First-principles data

| Compound | Space group | Case | Functional | Result |
|---|---|---|---|---|
| RbNaPbO3 | P2_1/m, monoclinic | (2 1 -1) surface plane | r2SCAN+rVV10 | valence band maximum below the vacuum level 4.58 eV |
| orthorhombic YNiO3 | - | - | r²SCAN | shear elastic modulus 89 GPa; Young's modulus (Y) 233 GPa |